Simulation summary

Calculations on Ni$_2$CaSi (P6$_3$/mmc, #194) with r2SCAN + Boltzmann transport (remark: this method missed its lab check) yield an electrical resistivity due to phonon scattering at 673 K, current along a of 19.7 μΩ-cm, an electron-phonon resistivity at 673 K along [001] of 117 μΩ-cm and a direction-averaged phonon-limited resistivity at 673 K of 27.3 μΩ-cm.

With RPBE + Boltzmann transport, we obtain for bct In an electrical resistivity due to phonon scattering at 673 K, current along a of 26.1 μΩ-cm, an electron-phonon resistivity at 673 K along [001] of 26.4 μΩ-cm and a direction-averaged phonon-limited resistivity at 673 K of 26.2 μΩ-cm.